Simulation summary

r²SCAN+rVV10 run on lone N2 molecule on substrate-free graphene with a C6 ring vacancy whose 6 perimeter carbon sites are occupied by oxygen, in the physisorbed state finished: greatest distance by which a membrane atom is displaced = 0.02 Å, total magnetic moment μ_tot (spin contribution) = 0.00 μB
r²SCAN run on single Si vacancy in the near-interface region of Si4O5N2 on (001)-oriented Si, Si side of interface 2, 5.0 Å in, site bound to 4 Si (remark: one site in one model; one charge is only metastable; a nearby site is lower; a lower state of another sort isn't counted; the same calculation in HSE06 missed its lab check) finished: ε(+2/0) − E_VBM, Si = -0.29 eV, ε(+1/0) − E_VBM, Si = -0.30 eV
DFT-LDA run on Mg/Ti co-substituted wurtzite AlN with cation-site fractions of 25% Mg and 25% Ti, zero stress, one Al24Mg12Ti12N48 SQS supercell, coherent switching path through the planar layered-hexagonal structure (remark: not checked against measurements) finished: energy difference between the reversed and initial states at fixed dopant positions = 7.3 meV per formula unit, spontaneous polarisation along c, taken as half the switched charge = 113.9 μC cm⁻²
ωB97X-D3(BJ) run on gaseous PbBr⁺, singlet, cation of: lead monobromide finished: ZPVE = 0.017 eV, harmonic frequency ωe = 279 1/cm
ωB97X-D3(BJ) run on gaseous GeCl3(NHtBu), name: (tert-butylamino)trichlorogermane finished: Hirshfeld partial charge on germanium = 0.45 e, Hirshfeld net atomic charge on each chlorine = -0.14 e, Hirshfeld charge on the tert-butylamido ligand = -0.05 e
HISS run on baddeleyite-type hafnium oxide, Rh_i center, spin magnetic moments of 1 and 0 μB in charge states +2 and +1, respectively (remark: the host also self-traps holes; such values missed their lab check) finished: vertical photoluminescence energy for hole capture at charge +1 = 1.88 eV, Franck-Condon photoionization energy for hole release from charge +2 = 3.88 eV
r²SCAN+rVV10 run on Si-substituted Pca2₁ HfO2, 6.25% of cation sites, (001) thin film, in-plane biaxial strain 0%, one Hf30Si2O64 quasirandom supercell, homogeneous ferroelectric switching along the Pbcm path in which O²⁻ penetrates the cation planes (remark: not checked against measurements) finished: switching barrier Eb = 199.0 meV per formula unit, energy difference between the reversed and initial states at fixed dopant positions = 0.2 meV per formula unit, spontaneous polarisation along c, taken as half the switched charge = 81.2 μC cm⁻²
ωB97M-V/SMD//B3LYP-D4 with 12 explicit outer waters run on aqueous complex formation ([Pd(H2O)4]^2+ + C5H7O2^- = [Pd(C5H7O2)(H2O)2]^+ + 2 H2O), ligand, in any protonation state: acetylacetonate (remark: this method missed its lab check; the method's mean absolute error on like measurements is 1.8 log units; a structure keeps a stray imaginary mode) finished: log₁₀ K_bind (25 °C) = 14.6, ΔrG⦵(25 °C) = -83.1 kJ/mol
r²SCAN on r²SCAN+rVV10 geometries run on Ir(111), with a quarter layer of O in fcc hollows (2×2), surface Ir atom (bonded to 9 Ir, and to N of the adsorbate; 1.2 Å below the adsorbate-free surface's top heavy atom) beside reacted pyridine (split into C5H4N (on Ir and O) and H (on Ir)), coverage 0.98 per nm² (remark: other products may be lower) finished: Bader charge on Ir in the ground state = 0.17 e, QTAIM charge of Ir in the presence of the core hole, including the hole's charge = 0.00 e
transition-state theory on rev-vdW-DF2//r²SCAN+rVV10 run on methyl-functionalized amorphous SiO2 (model of SiOCH) with 2.8 Si-CH3/nm² and 1.4 OH/nm², chlorotrimethylsilane adsorbed, slab cell with a surface area of 1.45 nm² (remark: not checked against measurements; one patch of a glass that a learned potential made; the slab may have a lower form) finished: Arrhenius E_des for intact molecular desorption at 250 °C = 0.46 eV, log10 k_des (k_des in s⁻¹) for desorption of the intact molecule at 150 °C = 10.7, log10 k_des (k_des in s⁻¹) for desorption of the intact molecule at 250 °C = 11.8, log10 k_des (k_des in s⁻¹) for desorption of the intact molecule at 350 °C = 12.5, log10 k_des (k_des in s⁻¹) for desorption of the intact molecule at 450 °C = 13.0
r²SCAN run on a-InGaZnO (In:Ga:Zn = 1:2:1), O atom (bonded to 2 In and 2 Zn; 3.96 Å from the defect) at an O vacancy (charge 0; the missing O was bonded to 1 In, 2 Ga and 1 Zn; nearest metals Ga at 1.6 Å, In at 1.7 Å, Ga at 2.5 Å, Zn at 2.6 Å and In at 3.8 Å) (remark: not checked against measurements; a learned potential made the glass; with the core hole its sign may differ) finished: initial-state chemical shift of the O 1s binding energy from its mean in the defect-free film = -0.27 eV, initial-state O 1s core-level binding energy shift relative to the same atom in the defect-free structure = -0.16 eV
binary-encounter-Bethe (BEB) theory on Hartree-Fock orbitals with an ωB97M-V threshold run on gaseous PtF4, name: platinum tetrafluoride (remark: not checked against measurements; Hartree-Fock's electronic state may differ from DFT's) finished: total EI cross section (15 eV) = 0.0367 Å², total EI cross section (20 eV) = 0.516 Å², total EI cross section (30 eV) = 2.77 Å², total EI cross section (50 eV) = 5.51 Å², total EI cross section (70 eV) = 6.76 Å², total EI cross section (100 eV) = 7.44 Å²
HSE06 (relaxed in HSE06) run on N on O's site in amorphous In-Ga-Zn oxide (In:Ga:Zn = 5:1:6), at an O site originally bonded to Zn at 1.90 Å, Zn at 1.93 Å, In at 2.09 Å (remark: a learned potential made the glass; not checked against measurements, and a related check on crystals missed; one site in one model) finished: trap depth Ec − Et (+/0) = 0.82 eV, trap depth Ec − Et (0/-) = 0.56 eV, trap level Et − Ev (+/-) = 1.60 eV, trap level Et − Ev (+/0) = 1.47 eV, trap level Et − Ev (0/-) = 1.73 eV
PBE0-D3(BJ)//ωB97X-D3(BJ) run on gas-phase dissociative ionization e⁻ + MoO(NMe2)2 → MoO(NMe2)⁺ + NMe2 + 2 e⁻ (remark: not checked against measurements) finished: thermodynamic threshold (T = 0 K) = 10.25 eV
ωB97M-V//PBE0-D3(BJ) run on the gas-phase reaction AlCl3(py) → AlCl3 + pyridine, py: pyridine (remark: this method missed its lab check) finished: bond dissociation energy at 298 K (as an enthalpy) = 170.2 kJ/mol, ΔrG (298 K, 1 bar) = 124 kJ/mol, ΔrG (500 K, 1 bar) = 90 kJ/mol, ΔrG (700 K, 1 bar) = 57 kJ/mol
r²SCAN+rVV10 run on amorphous Al2O3 surface with an OH density of 7.2 nm⁻², reaction Hhfac → hfac* + H* (by O-H scission; Hhfac = hexafluoroacetylacetone (enol)), slab cell with a surface area of 1.11 nm² (remark: not checked against measurements; one patch of a glass that a learned potential made; the path is probably at a poor site; the slab has a lower form) finished: reaction energy to the adsorbed products, relative to the separated reactants = -1.04 eV
r²SCAN-D4//ωB97X-D3(BJ) run on gas-phase dissociative ionization e⁻ + BCl2(NEt2) → BCl(NEt2)⁺ + Cl + 2 e⁻ (remark: not checked against measurements) finished: thermodynamic threshold (T = 0 K) = 11.24 eV
PBE0-D3(BJ) run on gas-phase reaction BCl2(NHMe) → BHCl2 + HN=CH2 (remark: not checked against measurements) finished: reaction enthalpy at 298 K = 257.0 kJ/mol, ΔS_rxn at 298 K and 1 bar = 161 J/(mol K)
rev-vdW-DF2//r²SCAN+rVV10 run on W(110) (clean surface), reaction BuPO3H2 → C4H10O3P* + H* (by C-H scission; BuPO3H2 = butylphosphonic acid), slab cell with a surface area of 1.13 nm² (remark: not checked against measurements) finished: ΔEr for forming the adsorbed products from the non-interacting reactants, with the surface annealed = -2.17 eV
r²SCAN run on AlN (aluminum nitride) [P63mc], ordered alloy with Ga substituting for 1 of 2 Al atoms, wurtzite, charge-neutral AlGaN2 supercell, space group P3m1, Ga occupying entire (0001) planes, uniaxial tension along [0001], other stress components relaxed finished: volumetric strain at a tensile strain of 1% = 0.6 %, volumetric strain at a tensile strain of 2.5% = 1.6 %, volumetric strain at a tensile strain of 5% = 3.4 %, volumetric strain at a tensile strain of 7.5% = 5.3 %, volumetric strain at a tensile strain of 10% = 7.4 %, volumetric strain at a tensile strain of 12.5% = 9.7 %
HSE run on InGaZnO4 (IGZO) [P2/m], O_i-Hf_In pair, cation-ordered phase, lowest-total-energy configuration at each defect charge (remark: the supercell may bias an open shell's anisotropy; not checked against measurements) finished: strain derivative of the defect formation energy, dE_f/dε, for biaxial tension in the (001) plane, q = +2, EF at the VBM = 140 meV/%, strain sensitivity of the charged-state formation energy at the VBM, q = +2, uniaxial tensile stress along [100], signed per unit tensile strain = -8 meV/%
PBEsol on r²SCAN+rVV10 geometries run on Ta_Al substitutional defect at the 180° DW on (11-20) in wz-AlN, armchair IDB, charge state q = +2, defect coverage of 1 per 107 Å² of domain wall (remark: not checked against measurements; uncorrected for its images' field, which can attract the wall) finished: defect binding energy at the domain wall, where positive values favor binding = 0.039 eV, abs(E_domain 1 − E_domain 2) of the defect = 0.000 eV
HSE run on Mo adatom on free-standing monolayer h-BN (remark: not checked against measurements) finished: neutral defect formation energy referenced to bcc Mo = 5.25 eV
r²SCAN run on atom of phosphorus replacing aluminum at the coincidence interface joining the (111) face of Al3Sc to the (0001) face of titanium, one solute per 0.87 nm² of interface, lattice-matched at 1:4 surface cells with a 0° twist, mismatch strain of -1.6% and -1.6% taken up by Ti (remark: this method missed its lab check; an idealized interface, with no sites tried inside the Ti; a lower structure may exist; a lower, rearranged form isn't counted; the conductor would break within itself first) finished: change in Griffith work of interfacial separation per solute atom (Rice-Wang, negative if embrittling), solute on the titanium fracture surface = -0.33 eV, change in work of separation per unit area (solute on the Ti fracture surface) = -0.06 J/m^2
PBE0-D3(BJ) on r²SCAN+rVV10 geometries run on Si32P4O74 supercell representing PSG with Si/P = 8, one CO molecule, guest in the most stable position of one cell, its centre 2.93 Å from the nearest atom of the empty glass, nearest guest–host pair C–O at 2.82 Å (remark: not checked against measurements; the glass is a bond-switching model) finished: energy of solution from the gas phase (negative if energetically favourable) = -0.25 eV
HSE run on AlSb (aluminum antimonide) [F-43m], Ga_Al center finished: only stable charge state = 0.00 e
HISS run on threefold-coordinated Ga with a dangling bond, bonded to two As and one O, near the interface of Al2O3 on the cation-terminated In0.5Ga0.5As(001) surface, 0.5 Å into the In0.5Ga0.5As from interface 1, the upper cation-terminated (001) face of In0.5Ga0.5As against Al2O3, total charge -1, reaction: Ga-H + H in a bond of the channel → bare Ga + H2 (remark: one path at one site in one model; the bonds that change differ from those named; not checked against measurements) finished: ΔE‡ (forward) = 0.72 eV, energy of the transition state relative to the final state = 0.36 eV, energy of the final state relative to the initial state = 0.36 eV
ωB97M-V//ωB97X-D3(BJ) run on the gas-phase dissociation SiH3OO → SiH3O + O, parent molecule: silylperoxyl radical (remark: not checked against measurements) finished: dissociation energy at 0 K = 2.69 eV
r²SCAN+rVV10 run on free-standing (001) slab of monoclinic (P21/c) ZrO2 with 6 cation layers, 1 added O (peroxo) per side per 27 Å² cell (remark: not checked against measurements) finished: interlayer relaxation between cation layers 1 and 2 relative to the bulk (numbered from the surface, averaged over both faces) = 1.0 %, interlayer relaxation between cation layers 2 and 3 relative to the bulk (numbered from the surface, averaged over both faces) = 1.4 %, interlayer relaxation between cation layers 3 and 4 relative to the bulk (numbered from the surface, averaged over both faces) = 1.2 %
ωB97M-V//ωB97X-D3(BJ) run on gaseous MnO2Cl, name: chlorodioxomanganese (remark: a ground state's spin is unsure; spin-contaminated) finished: ΔE for cation relaxation from the neutral equilibrium structure = -0.16 eV
ωB97M-V//ωB97X-D3(BJ) run on dissociative ionization of gas-phase SiH2 by electron impact to give SiH⁺ + H + 2e⁻ (remark: not checked against measurements) finished: thermodynamic threshold (T = 0 K) = 11.01 eV
HSE run on wurtzite Ga0.75Sc0.25N containing 12.5 at.% gadolinium relative to total cations, zero pressure, one Ga30Sc12Gd6N48 SQS (remark: not checked against measurements) finished: static k value perpendicular to the c-axis at fixed strain = 10.89, εzz (static, z ∥ c) at constant strain = 14.53